Task: estimate the HSE06 result for rhombohedral ZrTaP3O12 (R3c).
Answer: calculated band gap 5.51 eV